Simulation summary

Formula & Symmetry & Case & Functional & Remark & Result \\
\hline
alpha-quartz silica & - & Cu$_{i}$ center, charge 0, spin 1/2, about C2 symmetry, nucleus: O with 2 Si at 1.63 to 1.64 Å and 1 Cu at 2.15 Å, 2.15 Å from the atom with the most spin, mean of 2 alike & DD-PBE0 on HSE06 geometries & this charge is never the stable one & isotropic hyperfine interaction with the oxygen-17 nucleus -17.7 MHz; anisotropic ¹⁷O hyperfine coupling constant b (A∥ = a + 2b) -1.56 MHz; nuclear quadrupole coupling constant of ¹⁷O -5.23 MHz; site spin magnetisation (Voronoi-cell integration) 0.013 electrons \\
monoclinic HfO2 & P21/c & interstitial Mo, charge -1, spin 1/2, about C1 symmetry, nucleus: O with 3 Hf at 2.12 to 2.17 Å and 1 Mo at 2.14 Å, 2.14 Å from the atom with the most spin & HSE & - & isotropic hyperfine interaction with the oxygen-17 nucleus -0.80 MHz; anisotropic ¹⁷O hyperfine coupling constant b (A∥ = a + 2b) -5.05 MHz; nuclear quadrupole coupling constant of ¹⁷O 2.27 MHz; quadrupolar asymmetry parameter η$_{Q}$ 0.87; site spin magnetisation (Voronoi-cell integration) 0.041 electrons; PAW-sphere p spin population of the atom 0.015 electrons \\